[HSE06-D3(BJ)//r2SCAN+rVV10] amorphous SiO2 at a free-OH density of 1.4 nm⁻², ligand transfer O* + SiF4 → O-SiF3* + F*, which hands F to a top Si atom (originally bonded to 4 O), periodic surface cell, 1.45 nm² in area (remark: not checked against measurements; one patch of a glass that a learned potential made; the site is in a strained three-membered ring; the surface is metastable, as it has a lower form): energy of adsorption before the reaction step (negative if bound) = -0.43 eV, energy of reaction, separated reactants to product = -1.90 eV